{"formula": "amorphous In-Zn oxide (In:Zn = 1:3)", "case": "O atom (bonded to 1 In and 3 Zn; 3.12 Å from the defect) at an O vacancy with one H 3.4 Å away (charge -1; as H on metal; the missing O was bonded to 4 Zn; the metals nearest to the vacant site are In at 1.8 Å, Zn at 1.9 Å, Zn at 1.9 Å, Zn at 2.7 Å and Zn at 3.1 Å)", "xc": "r²SCAN", "remark": "such values missed their lab check; a learned potential made the glass; it may ionize in a larger cell; metals trap two of the electrons, and in HSE06 such forms are almost never as stable as charge +1", "¹⁷O C_Q [MHz]": -1.43, "quadrupolar asymmetry parameter ηQ": 0.48}
{"formula": "amorphous multicomponent oxide with In, Ga and Zn cations in a mole ratio of 1:3:2", "case": "O atom (bonded to 2 Ga at 1.81 to 1.82 Å), no defects, quench #8", "xc": "r2SCAN with semicore states", "remark": "such values missed their lab check; a learned potential made the glass", "¹⁷O C_Q [MHz]": -4.75}
{"formula": "Ru2Al3", "sg": "I4/mmm", "case": "Ag_Al, most stable of the symmetry-inequivalent sites", "xc": "PBEsol on r2SCAN geometries", "remark": "not checked against measurements", "Ag impurity formation energy, referenced to bulk Ag and bulk Al [eV]": 2.44}
{"formula": "reactant complex (RC) of the silylation MoI4(g) + SiHCl3(g) → Mo(SiCl3)I3(g) + HI(g)", "case": "total spin 1", "xc": "PBE0-D3(BJ)//ωB97X-D3(BJ)", "remark": "not checked against measurements", "enthalpy change from the free reactants at 298 K [kJ mol⁻¹]": -14.5}
{"formula": "CuAl2", "sg": "I4/mcm", "case": "silicon atoms randomly occupying aluminum lattice sites, c = 2.9/100 per lattice site, or 4% relative to Al sites only", "xc": "GGA-PBEsol", "typical nearest-neighbour Si–Si separation [angstrom]": 4.80, "typical nearest-neighbor distance from Si to Cu [angstrom]": 2.50, "typical nearest-neighbor distance from Si to Al [angstrom]": 2.58, "typical nearest-neighbour Cu–Cu separation [angstrom]": 2.41, "typical nearest-neighbor distance from Cu to Al [angstrom]": 2.54, "typical nearest-neighbour Al–Al separation [angstrom]": 2.70}
{"formula": "HfZrO4", "sg": "Pc", "case": "N on O's site, on the O site with 2 Hf + 1 Zr neighbours at a mean 2.11 Å, net spin 1 μB at charge 0 and 0 μB at charge -1, in a metastable form at charge -1", "xc": "r²SCAN", "remark": "one charge is never the lowest (negative U); the host also self-traps holes; from an extrapolated curve; such barriers missed their lab check, and real ones can be far lower", "classical barrier for hole capture at charge state -1 (configuration-coordinate diagram) [eV]": 0.05}
{"formula": "adsorbate-free W (110) facet", "case": "C atom (in CF; bonded to F, and to 4 W of the surface) of reacted CF2 (split into CF (on W) and F (on W)), 0.88 nm⁻² coverage", "xc": "RPBE ΔSCF on r2SCAN+rVV10 geometries", "remark": "not checked against measurements; other products may be lower", "XPS chemical shift of C 1s vs. C bonded to 2 F in CF2(g) (adsorbate-free surface work function added) [eV]": -8.60}
{"formula": "4H-SiC", "sg": "P6_3mc", "case": "C_Si–V_Si complex, hk configuration on Si sites, total magnetic moment 3 μ_B for q = -1 and 2 μ_B for q = -2", "xc": "DD-r2SCAN", "remark": "the spin is unsure; such values missed their lab check", "lattice relaxation energy in charge state -1, starting from the relaxed structure of charge state -2 [eV]": 0.34, "Huang-Rhys parameter for charge state -1, from the relaxed geometry of charge state -2": 4.7, "effective phonon frequency ħΩ for charge state -1 in the -1/-2 configuration coordinate diagram [meV]": 63, "lattice relaxation energy in charge state -2, starting from the relaxed structure of charge state -1 [eV]": 0.34, "Huang-Rhys parameter for charge state -2, from the relaxed geometry of charge state -1": 4.4, "effective phonon frequency ħΩ for charge state -2 in the -1/-2 configuration coordinate diagram [meV]": 68}